* hexagonal Ta₂NbN₃ in No. 174, Pb_Nb center, 1 in 6: DFT (PBEsol) near-Fermi-level density of states (DOS, window half-width ≈ 0.4 eV) 0.188 states/eV per atom
* hexagonal BaAu₃Ga₂ in No. 191, V_Ba× center, 36-atom cell: HSE06 hybrid DFT near-Fermi-level density of states (DOS, window half-width ≈ 0.4 eV) 0.371 states/eV per atom
* A15 Nb₃Au, Zn_Nb center, 1 in 24: DFT (PBEsol) near-Fermi-level density of states (DOS, window half-width ≈ 0.4 eV) 1.055 states/eV per atom
* hexagonal TaIrAl in No. 189, Pt_Ir center (next to 6 Al, 2 Ir and 3 Ta), 1 in 9: TPSS near-Fermi-level density of states (DOS, window half-width ≈ 0.4 eV) 0.447 states/eV per atom
* tetragonal Cu₉ZnGa₂ in No. 123: HSE06 hybrid DFT near-Fermi-level density of states (DOS, window half-width ≈ 0.4 eV) 0.213 states/eV per atom
* cubic PtZn₇ in No. 225, Ga_Pt center, 1 in 4: optB88-vdW near-Fermi-level density of states (DOS, window half-width ≈ 0.4 eV) 0.300 states/eV per atom
* orthorhombic Nb₂WMo₃ in No. 65: OFR2 near-Fermi-level density of states (DOS, window half-width ≈ 0.4 eV) 0.549 states/eV per atom
* orthorhombic Pt₈In₂P in No. 65, Sn_In center, 1 in 6: DFT (PBEsol) near-Fermi-level density of states (DOS, window half-width ≈ 0.4 eV) 0.410 states/eV per atom